{"compound": "bare Ni(111) substrate", "system": "ordered monolayer of the amine C10H6F17N (R-NH2 → RNH2*, R = 1H,1H,2H,2H-perfluorodecyl)", "method": "r2SCAN+rVV10 on rev-vdW-DF2 geometries", "remark": "this kind of calculation missed its lab check", "packing density with the lowest energy per molecule (out of 2.4, 2.75 and 3.21) [molecules/nm²]": 2.40}
{"compound": "bare Ag(111)", "system": "ordered monolayer of the phosphonic acid C2H7O3P (R-PO(OH)2 → RPO3H* + ½ H2, R = ethyl)", "method": "optB88-vdW on rev-vdW-DF2 geometries", "remark": "this kind of calculation missed its lab check", "packing density with the lowest energy per molecule (out of 3.47, 3.97 and 4.63) [molecules/nm²]": 3.97}
{"compound": "bare rutile SnO2(110)", "system": "ordered monolayer of the phosphonic acid C12H24F3O3P (R-PO(OH)2 → RPO3H* + H*, R = 12,12,12-trifluorododecyl, H* on a surface anion)", "method": "BEEF-vdW on rev-vdW-DF2 geometries", "remark": "this kind of calculation missed its lab check; sensitive to the slab's thickness; at one density or more, not every molecule is bonded to the surface; at one density or more, a proton has passed between the heads, so the equation gives their average form; at one density or more, protons moved, so the layer isn't quite the equation's product", "packing density with the lowest energy per molecule (out of 2.33, 3.11 and 4.66) [molecules/nm²]": 2.33}
{"compound": "bare (001) surface of the monoclinic polymorph of ZrO2", "system": "ordered monolayer of the thiol C10H5F17S (R-SH → RS* + H*, R = 1H,1H,2H,2H-perfluorodecyl, H* on a surface anion)", "method": "r2SCAN+rVV10 on rev-vdW-DF2 geometries", "remark": "this kind of calculation missed its lab check; at one density or more, includes a rearrangement of the surface", "packing density with the lowest energy per molecule (out of 1.86, 2.48 and 3.73) [molecules/nm²]": 1.86}
{"compound": "bare CoSi2(111), ending in a Si-Co-Si trilayer", "system": "ordered monolayer of the amine C6H7N (R-NH2 → RNH2*, R = phenyl)", "method": "optB88-vdW on rev-vdW-DF2 geometries", "remark": "this kind of calculation missed its lab check; at one density or more, not every molecule is bonded to the surface", "packing density with the lowest energy per molecule (out of 3.28 and 4.1) [molecules/nm²]": 3.28}
{"compound": "bare (10-10)-oriented GaN surface", "system": "ordered monolayer of the phosphonic acid C11H25O3P (R-PO(OH)2 → RPO3H* + H*, R = undecyl, H* on a surface anion)", "method": "r2SCAN+rVV10 on rev-vdW-DF2 geometries", "remark": "this kind of calculation missed its lab check; at one density or more, protons moved, so the layer isn't quite the equation's product", "packing density with the lowest energy per molecule (out of 2.43, 3.04 and 4.06) [molecules/nm²]": 3.04}
{"compound": "bare tetragonal SrTiO3(001), SrO-ended", "system": "ordered monolayer of the sulfonic acid C4H10O3S (R-SO3H → RSO3* + H*, R = butyl, H* on a surface anion)", "method": "r2SCAN+rVV10 on rev-vdW-DF2 geometries", "remark": "this kind of calculation missed its lab check", "packing density with the lowest energy per molecule (out of 2.2, 3.3 and 4.95) [molecules/nm²]": 2.20}
{"compound": "adsorbate-free α-Al2O3(1-102)", "system": "ordered monolayer of the thiol C12H26S (R-SH → RS* + H*, R = dodecyl, H* on a surface anion)", "method": "optB88-vdW on rev-vdW-DF2 geometries", "remark": "this kind of calculation missed its lab check", "packing density with the lowest energy per molecule (out of 2.74 and 4.11) [molecules/nm²]": 4.11}